We ran GGA-PBEsol on tetragonal Ba₂STe (space group P4/nmm, No. 129) and found that its volume is 40.7 Å³ per atom.
We ran r²SCAN on tetragonal Ru₃PtNiAl₅ (space group P4mm, No. 99) and found that its bulk modulus is 207 GPa.
When tetragonal VMnCoGe (space group P4mm, No. 99) is calculated with r²SCAN, the volume is 11.7 Å³ per atom.
When CrHfF6 (space group R-3) is calculated with MACE-MPA-0 (machine-learned potential), the volume is 17.6 Å³ per atom.
When CaMgZn2Al2 (space group P-3m1) is calculated with GGA-PBEsol, the density of states within about 0.2 eV of the Fermi level is 0.382 states/eV per atom.
We ran PET-MAD-S 1.6 (machine-learned potential) on CdAlCl5 (space group Immm) and found that its lowest optical phonon at the zone centre (negative if imaginary) is -73.75 cm⁻¹.
When tetragonal Ni₃AgIn₅ (space group I-4m2, No. 119) is calculated with PET-OMat-S (machine-learned potential), the lowest optical phonon at the zone centre (negative if imaginary) is 57.99 cm⁻¹.
We ran rVV10 on monoclinic C₂H₆Zn (space group P2₁/c, No. 14) (at 2 GPa) and found that its calculated smallest direct gap is 4.276 eV.
When orthorhombic Nb₄Au (space group Fmmm, No. 69) (-2.4% strain applied along the [001] axis) is calculated with PET-OMAD-S (machine-learned potential), the energy relative to the unstrained cell is 3.700 meV/atom and the uniaxial stress, positive in tension is -2.817 GPa.
When rhombohedral CaTiCl₆ (space group R-3, No. 148) is calculated with HLE17 (remark: doubtful), the electron effective mass is 3.91 electron masses.
When chalcopyrite AgGaTe₂ (at 2 GPa) is calculated with HSE, the calculated band gap is 1.33 eV. When AgGaTe2 (chalcopyrite, I-42d) at ambient pressure is measured, the band gap is 1.32 eV (300 K).
We ran GGA-PBEsol on tetragonal Cs₂SnCl₃Br (space group I4mm, No. 107) and found that its hole mass (harmonic mean over directions) is 0.192 m_e, its shear modulus (Hill average) is 7.00 GPa, its Young's modulus (Hill average) is 18.57 GPa, its elastic constant C11 is 42.38 GPa and its elastic constant C12 is 5.58 GPa.